DFT results

[r2SCAN] TiNiCoAl [F4̄3m] (remark: doubtful: a missing or small moment may come from starting with too little spin, or none): formation energy per atom = -0.6 eV/atom
[r2SCAN] LaIn₂BiTe₂S₂ [P2/m]: ω_max(Γ) of the simulation cell = 216.8 cm^-1
[PBEsol] HgGa₄Sb₄Te [R3m]: formation energy per atom = -0.1 eV/atom
[PET-OMat-S (machine-learned potential)] Pb2SiGe2 [Cm]: atomic volume = 30 A^3/atom
[PBEsol] NbW3CN3 [Amm2]: B0 = 389 GPa
[PBEsol] Rh₄Co [I4/m]: polycrystalline shear wave velocity = 3.586 km s⁻¹, elastic Debye temperature θD = 505.2 K
[r2SCAN+D3(BJ)] K₄H₂ClBr [P2/m], under an applied pressure of 6 GPa: lowest zone-centre optic mode frequency (negative when imaginary) = 43.22 cm^-1, average ε∞ = 2.703, long-wavelength index of refraction (isotropic average) = 1.644
[HSE06] AuAg₄Sn [Pm]: calculated band gap = 0.0 eV
[PBEsol] K₄Li₄SeS₃ [I4mm] (remark: doubtful): hole effective mass (harmonic mean over directions) = 1.063 m0
[r2SCAN+D3(BJ)-ATM] GaAl₂P₃ [Cmc2₁]: formation energy per atom = -0.7 eV/atom
[r2SCAN] Ir5Pt3 [P4/mmm], at 5 GPa: lowest zone-centre optic mode frequency (negative when imaginary) = 51.51 cm^-1
[PET-OMat-S (machine-learned potential)] SnSi₆C [Pm], (100) plane strained biaxially by -1.5%: atomic volume = 18 A^3/atom
[r2SCAN] RbK₂H₂F [I4/mmm], (001) plane strained biaxially by -0.75%: atomic volume = 22 A^3/atom
[HSE12] Ag₂LaAs₂ [P3̄m1]: DOS within ~0.2 eV of EF = 0.450 states/eV per atom
[r2SCAN-L] HfTa3C2N2 [P3m1]: DOS within ~0.2 eV of EF = 0.395 states/eV per atom
[LDA] Cu2CdSnSe3Te [Cm], -1.5% biaxial strain in the (010) plane: calculated band gap = 0.0 eV